HSE06 gives a Se–vacancy defect pair (Se_As–V_Ga) in zinc-blende GaAs (charge 0, spin 1, about Cs symmetry, nucleus: As with 3 Ga at 2.44 to 2.47 Å, 3.63 Å from the atom with the most spin) (remark: the ground state is unsure) a ⁷⁵As nuclear quadrupole coupling constant of 42.0 MHz, an electric field gradient asymmetry parameter of 0.70, an atomic spin population (Voronoi partitioning) of 0.246 electrons, a s-orbital spin population in the atom's PAW sphere of 0.023 electrons, a spin-up minus spin-down p occupation in the atom's PAW sphere of 0.121 electrons and a Nd↑ − Nd↓ in the atom's PAW sphere of 0.001 electrons.